At the GGA-PBEsol level, Ni2Y5Sb in I4/mcm shows a shear modulus of 25 GPa and a Young's modulus of 67 GPa.
At the r²SCAN level, Zn2IrEu in Cmcm shows a shear modulus of 25 GPa and a Young's modulus of 64 GPa.
At the r²SCAN level, Sc2CoZn in P4/mmm shows a shear modulus of 53 GPa and a Young's modulus of 132 GPa.
According to r²SCAN, In3Cd2Li3 in R3m has a shear modulus of 10 GPa and a Young's modulus of 27 GPa.
At the r²SCAN level, V2MnO5 in Cmcm shows a shear modulus of 66 GPa and a Young's modulus of 176 GPa.
According to r2SCAN+rVV10, SnTe5 in C2 has a shear modulus of 9 GPa and a Young's modulus of 24 GPa.
At the r²SCAN level, In4PtPd3 in Im-3m shows a shear modulus of 32 GPa and a Young's modulus of 90 GPa.
At the r²SCAN level, SrMg2Cu9 in P63/mmc shows a shear modulus of 42 GPa and a Young's modulus of 111 GPa.